Computed values

[DFT-PBEsol] monoclinic Cr3Te4, NM calculation: density of states within about 0.4 eV of the Fermi energy = 1.044 states/eV per atom, E − E(FM start) = 336.1 meV per Cr atom